Ag2SiTe3 (space group Cmc21, no. 36), (010) surface, 11.4 Å film by HSE06 → surface energy 0.18 J/m2
Heusler MgNi2In, (110) surface, 8.6 Å film by WC (remark: doubtful: it includes the strain energy of another functional's geometry) → surface energy 1.26 J/m2